First-principles data

According to the Boltzmann equation for a metal (on r2SCAN's electron-phonon coupling, with PBEsol's spin-orbit correction), Ru4Sc3Ta in Im-3m (spin-orbit: if heavy) has a ρ_ph(300 K) from r2SCAN with any SOC correction of 4.22 uOhm cm, a smallest principal value of the phonon-limited resistivity tensor at 300 K of 4.22 uOhm cm, an electrical resistivity anisotropy ratio (max/min) of 1.00, an electronic mean free path ℓ at T = 300 K from r²SCAN, with any spin–orbit coupling correction included of 27.0 nm, a Drude relaxation time at 300 K (r2SCAN, with any spin-orbit correction) of 31.2 fs and a 300 K resistivity of 8-nm-wide square nanowires from r2SCAN, corrected for spin-orbit interaction where applicable of 15.6 uOhm cm.
At the phonons alone in r2SCAN, at 300 K level, OSc3Zr in R3m (spin-orbit: if heavy) shows a ρ_ph(300 K) from r2SCAN with any SOC correction of 129.17 uOhm cm and an electronic mean free path ℓ at T = 300 K from r²SCAN, with any spin–orbit coupling correction included of 2.1 nm.
At the phonons alone in r2SCAN, at 300 K level, As4S3Sc8 in R-3m (spin-orbit: if heavy) shows a ρ_ph(300 K) from r2SCAN with any SOC correction of 44.18 uOhm cm and an electronic mean free path ℓ at T = 300 K from r²SCAN, with any spin–orbit coupling correction included of 6.1 nm.
At the phonons alone in r2SCAN, at 300 K level, GaS3Sc4 in Cmmm (spin-orbit: if heavy) shows a ρ_ph(300 K) from r2SCAN with any SOC correction of 31.32 uOhm cm and an electronic mean free path ℓ at T = 300 K from r²SCAN, with any spin–orbit coupling correction included of 6.6 nm.
At the phonons alone in r2SCAN, at 300 K level, CuPdSr in Pnma (spin-orbit: if heavy) shows a ρ_ph(300 K) from r2SCAN with any SOC correction of 12.76 uOhm cm and an electronic mean free path ℓ at T = 300 K from r²SCAN, with any spin–orbit coupling correction included of 14.8 nm.
According to the Boltzmann equation for a metal (on r2SCAN's electron-phonon coupling, with PBEsol's spin-orbit correction), Nb4Ta4W in I4/mmm (spin-orbit: if heavy) has a ρ_ph(300 K) from r2SCAN with any SOC correction of 25.47 uOhm cm, a smallest principal value of the phonon-limited resistivity tensor at 300 K of 16.27 uOhm cm, an electrical resistivity anisotropy ratio (max/min) of 2.18, an electronic mean free path ℓ at T = 300 K from r²SCAN, with any spin–orbit coupling correction included of 2.9 nm, a Drude relaxation time at 300 K (r2SCAN, with any spin-orbit correction) of 5.0 fs and a 300 K resistivity of 8-nm-wide square nanowires from r2SCAN, corrected for spin-orbit interaction where applicable of 20.7 uOhm cm.
At the the Boltzmann equation for a metal (on r2SCAN's electron-phonon coupling, with PBEsol's spin-orbit correction) level, Pt6YZr in Fm-3m (spin-orbit: if heavy) shows a ρ_ph(300 K) from r2SCAN with any SOC correction of 15.63 uOhm cm, a minimum over directions of the phonon-limited resistivity ρ at 300 K (r2SCAN, with SOC correction if any) of 15.63 uOhm cm, a resistivity anisotropy ρ_max/ρ_min (r2SCAN, with any spin-orbit correction) of 1.00, an electronic mean free path ℓ at T = 300 K from r²SCAN, with any spin–orbit coupling correction included of 16.3 nm, a Drude relaxation time at 300 K (r2SCAN, with any spin-orbit correction) of 23.5 fs and a 300 K resistivity of 8-nm-wide square nanowires from r2SCAN, corrected for spin-orbit interaction where applicable of 32.9 uOhm cm.
At the the Boltzmann equation for a metal (on r2SCAN's electron-phonon coupling, with PBEsol's spin-orbit correction) level, GeTeZr2 in P6_3/mmc (spin-orbit: if heavy) shows a ρ_ph(300 K) from r2SCAN with any SOC correction of 33.30 uOhm cm, a minimum over directions of the phonon-limited resistivity ρ at 300 K (r2SCAN, with SOC correction if any) of 30.09 uOhm cm, a resistivity anisotropy ρ_max/ρ_min (r2SCAN, with any spin-orbit correction) of 1.41, an electronic mean free path ℓ at T = 300 K from r²SCAN, with any spin–orbit coupling correction included of 13.0 nm, a Drude relaxation time at 300 K (r2SCAN, with any spin-orbit correction) of 26.1 fs and a 300 K resistivity of 8-nm-wide square nanowires from r2SCAN, corrected for spin-orbit interaction where applicable of 66.7 uOhm cm.
According to phonons alone in r2SCAN, at 300 K, B2 AgMg (spin-orbit: if heavy) has a ρ_ph(300 K) from r2SCAN with any SOC correction of 3.75 uOhm cm and an electronic mean free path ℓ at T = 300 K from r²SCAN, with any spin–orbit coupling correction included of 25.9 nm.
At the the Boltzmann equation for a metal (on r2SCAN's electron-phonon coupling, with PBEsol's spin-orbit correction) level, BaPdSn3 in I4mm (spin-orbit: if heavy) shows a ρ_ph(300 K) from r2SCAN with any SOC correction of 21.28 uOhm cm, a smallest principal value of the phonon-limited resistivity tensor at 300 K of 18.74 uOhm cm, an electrical resistivity anisotropy ratio (max/min) of 1.56, an electronic mean free path ℓ at T = 300 K from r²SCAN, with any spin–orbit coupling correction included of 10.1 nm, a Drude relaxation time at 300 K (r2SCAN, with any spin-orbit correction) of 11.7 fs and a 300 K resistivity of 8-nm-wide square nanowires from r2SCAN, corrected for spin-orbit interaction where applicable of 40.0 uOhm cm.
At the the Boltzmann equation for a metal (on r2SCAN's electron-phonon coupling, with PBEsol's spin-orbit correction) level, SbSe7Sn4 in P-3m1 (spin-orbit: if heavy) shows a ρ_ph(300 K) from r2SCAN with any SOC correction of 369.13 uOhm cm, a smallest principal value of the phonon-limited resistivity tensor at 300 K of 292.12 uOhm cm, an electrical resistivity anisotropy ratio (max/min) of 2.67, an electronic mean free path ℓ at T = 300 K from r²SCAN, with any spin–orbit coupling correction included of 1.6 nm, a Drude relaxation time at 300 K (r2SCAN, with any spin-orbit correction) of 3.3 fs and a 300 K resistivity of 8-nm-wide square nanowires from r2SCAN, corrected for spin-orbit interaction where applicable of 328.2 uOhm cm.
At the phonons alone in r2SCAN, at 300 K level, N4Sc2Zr3 in C2/m (spin-orbit: if heavy) shows a ρ_ph(300 K) from r2SCAN with any SOC correction of 30.43 uOhm cm and an electronic mean free path ℓ at T = 300 K from r²SCAN, with any spin–orbit coupling correction included of 5.2 nm.